First-principles data

amorphous Si$_{3}$N$_{4}$ with 4.3×10¹⁴ cm⁻² NH$_{2}$ and 4.3×10¹⁴ cm⁻² NH, reaction APTES → SiC9H23NO3* (in which the surface's N-Si bond parts; APTES = (3-aminopropyl)triethoxysilane), 1.16 nm² periodic slab model / optB88-vdW//r2SCAN+rVV10 (remark: r2SCAN+rVV10 missed its lab check on barriers; crowded by its periodic images; its edge-sharing tetrahedra may be unusually reactive; one patch of a glass that a learned potential made; the slab has a lower form) / E$_{TS}$ − E$_{IS}$, with the adsorbed state as initial state (IS): 1.53 eV
amorphous oxide with a metal composition of In:Ga:Zn = 2:1:1, In atom (bonded to 6 O; 3.38 Å from the defect) at interstitial H (charge -1; as H on metal; nearest metals Zn at 1.6 Å, In at 1.8 Å, In at 3.2 Å, In at 3.4 Å and Ga at 3.5 Å) / r²SCAN (remark: such values missed their lab check, which had only other elements; a learned potential made the glass; usually not the lowest form at this charge; includes a lasting rearrangement of the glass; the sign means little, as η is near 1) / C_Q(¹¹⁵In): 211 MHz / asymmetry η$_{Q}$ of the quadrupole coupling tensor: 0.90
amorphous SiO2 with 4.1 OH per nm², MoOCl4 adsorbed on a full inhibitor layer of trimethoxy(propyl)silane (bound by Si(nPr)(OMe)3 + H* → SiC5H13O2* + CH4O; 2.8 per nm²), 1.45 nm² cell / transition-state theory on optB88-vdW//r2SCAN+rVV10 (remark: not checked against measurements; one patch of a glass that a learned potential made; the slab has a lower form; with estimated vibrations) / log10 of the rate constant for non-dissociative desorption in s⁻¹ at 250 °C: 11.5 / log10 of the rate constant for non-dissociative desorption in s⁻¹ at 400 °C: 12.7
gaseous La(OH)2, name: dihydroxolanthanum / ωB97X-D3(BJ) / distance from central La to ligand O: 2.148 Å / O–La–O interatomic angle: 115 degrees
amorphous indium-zinc oxide (1:2 In:Zn), O atom (bonded to 2 In and 2 Zn at 1.99 to 2.23 Å) (the lower in coupling of 2 such), defect-free, melt-quenched sample 1 / LAK on r2SCAN geometries (remark: such values missed their lab check; a learned potential made the glass) / C_Q(¹⁷O): -1.79 MHz
rupture of the Si–N linkage upon OH⁻ attack on Si(NH$_{2}$)(OH)$_{2}$–NH$_{2}$ (a molecular model of silicon nitride) in aqueous media, 3 additional explicit H₂O, etchant at 1 mol L⁻¹, associative reaction path / ωB97M-V/C-PCM//B3LYP-D4 (remark: this method missed its lab check; ωB97M-V's Si-N barriers are far below those from measured etch rates) / Gibbs energy of activation at 25 °C taken as the largest increase from the reactants or any preceding minimum: 48.7 kJ mol⁻¹ / decadic logarithm of the Eyring–Polanyi rate per bond in s⁻¹ at 25 °C with etchant at 1 mol dm⁻³: 4.3
an isolated pair of neutral Zr and Nb atoms, lowest electronic state found, positive if the Nb end is positive / scalar-relativistic r2SCAN / dipole moment at a separation of 0.3 Å: -0.52 D / dipole moment at a separation of 0.35 Å: 0.53 D / dipole moment at a separation of 0.4 Å: 1.28 D / dipole moment at a separation of 0.45 Å: 0.20 D / dipole moment at a separation of 0.5 Å: 0.22 D / dipole moment at a separation of 0.6 Å: 0.10 D
clean (0001) surface of ruthenium, intact adsorbed EtSH, coverage = 0.99/nm2 / r2SCAN on r2SCAN+rVV10 geometries (remark: at best metastable, as a reacted form is lower) / work function (WF) of the surface with the adsorbed species: 3.94 eV
first transition state in the aqueous cleavage of the Si-Si bond of Si(GeH3)2(OH)-SiH3 (a cluster model of SiGe) by water, 3 further explicit waters, in pure water, direct path with no adduct; at this point: Si-O forms, Si-Si breaks and H transfer / ωB97M-V/SMD//B3LYP-D4 / WBI(Si–Si_leaving): 0.15 / intrinsic atomic orbital partial charge on the central silicon atom: 1.09 e / leaving Si atom charge (IAO): -0.27 e / WBI(Si–O, forming): 0.66
BCl$_{3}$/Ta(110), clean surface, adsorbed without dissociation, 0.81/nm² / vdW-DF2 (remark: the same calculation in r2SCAN+rVV10 missed its lab check; at best metastable, as a reacted form is lower in r2SCAN+rVV10) / adsorption energy E$_{ads}$ (negative = exothermic): -1.31 eV
monoclinic ZrO2 [P21/c], Si on Zr's site next to interstitial H, charge +1, C1 symmetry, local vibrational mode: the 3rd highest of 6, mainly a stretch of O-Si / RPBE at r2SCAN's lattice (remark: its lab check passed, but had no case like this) / harmonic frequency ω: 916 cm^-1
dissociation of adsorbed AlH$_{3}$Cl into adsorbed AlH$_{2}$Cl and H on the Al/Sc-terminated Al$_{3}$Sc(111) surface / rev-vdW-DF2 (remark: this method missed its lab check; the saddle has no imaginary mode on a rigid slab; the saddle is mainly another motion than the bond's breaking) / barrier height from the adsorbed reactant to the transition state: 0.00 eV